First-principles data

| Formula | Symmetry | System | measured | Theory | Result |
|---|---|---|---|---|---|
| monoclinic ordered Sn0.5Ge0.3Si0.2 | Cm, #8 | (001) in-plane biaxial strain of +0.5% | - | GGA-PBE | lattice parameter a 14.46 Å; unit-cell edge length b 4.380 Å; unit-cell parameter c 10.63 Å; ρ_calc 4.924 g/cc; average distance from each atom to its closest neighbor 2.600 Å; minimum distance from Sn to its nearest neighbors 2.637 Å |
| monoclinic Cr3Se4 | - | - | ordered moment = 4 μB (for Cr, 4.2 K, Cr I site) | GGA-PBE | density of states N(E) averaged over approximately E_F ± 0.2 eV 0.328 states/eV per atom; spin polarization around the Fermi energy 75.67 %; maximum local spin moment 3.246 μ_B |
| tetragonal NbWCr2N2 | P4mm, #99 | - | - | PET-OMat-S (machine-learned potential) | frequency of the lowest Γ-point optical mode (negative values denote imaginary frequencies) 113.7 1/cm |
| trigonal Al3NPAs | P3m1, #156 | - | - | GGA-PBEsol | average volume per atom 17.5 Å3/atom |